Computed values

Task: estimate the binary-encounter-Bethe (BEB) theory on G0W0 levels//ωB97X-D3(BJ) result for gaseous CuCp(PMe3) (name: (cyclopentadienyl)(trimethylphosphine)copper) (remark: not checked against measurements).
Answer: total electron-impact ionization cross section at 8 eV 0.336 Å², total electron-impact ionization cross section at 10 eV 1.24 Å², total electron-impact ionization cross section at 12 eV 2.33 Å², total electron-impact ionization cross section at 15 eV 5.16 Å², total electron-impact ionization cross section at 20 eV 11.2 Å² and total electron-impact ionization cross section at 30 eV 20.1 Å²

Q: What does harmonic transition-state theory on RPBE//rev-vdW-DF2 give for the reaction Ir(CH2CHCHCH2)(Cp)* → Ir(Cp)* + CH2CHCHCH2* on Ir(211) precovered with 7.7 O per nm² (simulation cell of 1.82 nm² in the surface plane) (remark: may be too fast, as any rise to the separated fragments isn't counted; the reactant is unbound in this method, so this means little)?
A: The log10 of the forward rate constant in s⁻¹ (200 °C) is 3.3, the log10 of the forward rate constant in s⁻¹ (300 °C) is 5.0 and the log10 of the forward rate constant in s⁻¹ (400 °C) is 6.1.

Q: What does DFT-PBEsol give for the band of the torsion of SH bonded to Mo (mixed with the Mo-S stretch of SH bonded to Mo; one mode per cell) at the reacting site after the step O-MoOCl3* + H2S → O-MoOCl2(SH)* + HCl (earlier: MoOCl4 binds at O-H and loses Cl as HCl) on α-cristobalite SiO2(101) with 4.9 single silanols per nm² (1.6 nm² cell) (remark: not checked against measurements; the product may have lower forms; less sure, as it couples to atoms that were held; rough, from few k-points)?
A: The infrared intensity (per cell, summed over both in-plane directions) is 29 km/mol.

Q: What does r2SCAN+rVV10 give for HfO<sub>2</sub>:Y (Pca2₁, 6.25% cation-site substitution, 1.56% of O sites vacant for charge balance) ((111) film, biaxial strain ε = -1%, one Hf<sub>30</sub>Y<sub>2</sub>O<sub>63</sub> quasirandom cell, lowest-lying unconstrained +P to −P path found, 32 f.u.) (remark: not checked against measurements)?
A: The switching barrier is 41.3 meV per formula unit.

Q: What does PBEsol on HSE06 geometries give for the O interstitial neighboring substitutional Hf on the Si site in beta-silicon nitride (charge -1, spin 1/2, about C1 symmetry, nucleus: N with 2 Si at 1.70 to 1.78 Å and 1 Hf at 2.08 Å, 2.06 Å from the atom with the most spin) (remark: this charge is never the stable one)?
A: The isotropic ¹⁴N hyperfine coupling a is 10.4 MHz, the axial ¹⁴N hyperfine coupling b (A∥ = a + 2b) is 23.6 MHz, the quadrupole coupling eQVzz/h of ¹⁴N is 1.70 MHz and the net spin on the atom (in its Voronoi cell) is 0.442 electrons.

Task: estimate the PBEsol on HSE06 geometries result for a substitutional Te dopant neighboring a substitutional In dopant in silicon-I (charge 0, spin 1/2, about C3v symmetry, nucleus: Si with 4 Si at 2.35 to 2.36 Å, 5.75 Å from the atom with the most spin, mean of 3 alike) (remark: the cell is far too small for this state; the isotropic part lacks core polarization).
Answer: isotropic ²⁹Si hyperfine coupling a -24.1 MHz and axial ²⁹Si hyperfine coupling b (A∥ = a + 2b) -0.19 MHz

Task: estimate the DFT-r2SCAN result for cadmium telluride (space group No. 216) (biaxial tension, ε<sub>xx</sub> = ε<sub>yy</sub>, σ<sub>zz</sub> = 0, z ⊥ (111)).
Answer: volume change (at 0.8% biaxial strain) 0.9 %, volume change (at 2% biaxial strain) 2.4 %, volume change (at 4% biaxial strain) 4.8 %, volume change (at 6% biaxial strain) 7.4 %, volume change (at 8% biaxial strain) 10.0 % and volume change (at 10% biaxial strain) 12.7 %

Task: estimate the PBE0-D3(BJ)//ωB97X-D3(BJ) result for the gas-phase protolysis Ni(CH2CHCH2)Cp + H2O2 → Ni(OOH)Cp + CH3CHCH2 (remark: the same calculation in ωB97M-V missed its lab check on transition metals' reaction enthalpies).
Answer: reaction enthalpy at 298 K 6.0 kJ/mol

Q: What does r2SCAN+rVV10//rev-vdW-DF2 give for the reaction AlH(hfac)* → Al(hfac)* + H* on Cu(111) (hfac: hexafluoroacetylacetonate) (remark: the same calculation in rev-vdW-DF2 missed its lab check)?
A: The activation barrier from the adsorbed reactant is 0.19 eV.

Q: What does harmonic transition-state theory on rev-vdW-DF2 give for the decomposition of chemisorbed or physisorbed CH<sub>3</sub>CH<sub>2</sub>CH<sub>2</sub> to surface-bound CH<sub>3</sub>CHCH<sub>2</sub> and H on Al/Ru-terminated RuAl(110) (remark: this method missed its lab check on barriers)?
A: The log10 of the forward rate constant in s⁻¹ (200 °C) is 13.0, the log10 of the forward rate constant in s⁻¹ (300 °C) is 13.0, the log10 of the forward rate constant in s⁻¹ (400 °C) is 13.1 and the log10 of the backward rate constant in s⁻¹ (300 °C, per site at unit coverages) is 7.8.

Q: What does PBEsol on HSE06 geometries give for substitutional W on the Hf site neighboring substitutional Al on the Zr site in ordered Hf<sub>0.5</sub>Zr<sub>0.5</sub>O<sub>2</sub> (space group No. 7) (polar orthorhombic phase, Hf and Zr in alternate (001) planes, charge +2, spin 1/2, about C1 symmetry, nucleus: Hf with 7 O at 2.00 to 2.31 Å, 2.28 Å from the atom with the most spin)?
A: The net spin on the atom (in its Voronoi cell) is -0.005 electrons.

Task: estimate the optB88-vdW//rev-vdW-DF2 result for Pt(111) with adsorbed CHCHCHCHCHC (remark: the same calculation in rev-vdW-DF2 missed its lab check).
Answer: formation energy (against CH4(g) and H2(g)) 5.92 eV